{"compound": "alpha-Al2O3", "space_group": "R-3c", "system": "Ca on Al's site next to N on O's site", "method": "r2SCAN meta-GGA", "remark": "the host may rearrange around Ca_Al–N_O(+2)", "binding energy (positive if they attract) (Ca_Al(0) + N_O(+2) → Ca_Al–N_O(+2)) [eV]": 2.66}
{"compound": "C18H10N4O4Zn", "space_group": "P-1", "method": "HSE06 hybrid DFT", "calculated layer band gap [eV]": 3.19}
{"compound": "(0001)-oriented rhombohedral Al1 C1 Mo2 surface", "space_group": "R3m, no. 160", "system": "top layer Mo, then C, Mo and Al and, on the other side, top layer Al, then Mo", "method": "r2SCAN meta-GGA", "mean surface energy [J/m²]": 2.44, "mean tensile surface stress averaged over directions [N/m]": 1.7}
{"compound": "(010)-oriented monoclinic Ba8 Mg2 Sr1 surface", "space_group": "C2/m, no. 12", "system": "top layer Ba8 Mg2 Sr1, then Ba8 Mg2 Sr1", "method": "r2SCAN meta-GGA", "work function [eV]": 2.48}
{"compound": "HgZn2Te3", "space_group": "Cc", "system": "interstitial H, in the growth that favours it most", "method": "r²SCAN+rVV10 with HSE06 band edges", "formation energy with Fermi level in mid gap [eV]": 1.82}
{"compound": "aktashite (Cu6Hg3As4S12)", "system": "hydrogen interstitial, defect formation energy minimized over growth conditions", "method": "r²SCAN with HSE06 band edges", "remark": "further charges may be stable", "formation energy with Fermi level at valence band top (charge +1) [eV]": 0.89, "formation energy with Fermi level at valence band top (charge -1) [eV]": 2.31}
{"compound": "tetragonal Si1 Ta2", "space_group": "I4/mcm, no. 140", "system": "one silicon and one tantalum atom with their lattice sites swapped, charge: 0", "method": "r2SCAN meta-GGA", "energy to exchange two nearby atoms [eV]": 4.94}
{"compound": "(001)-oriented orthorhombic N1 P1 Sc3 surface", "space_group": "Cmcm, no. 63", "system": "top layer a half-occupied layer of ScP, then Sc", "method": "r2SCAN meta-GGA", "tensile surface stress averaged over directions [N/m]": 0.7}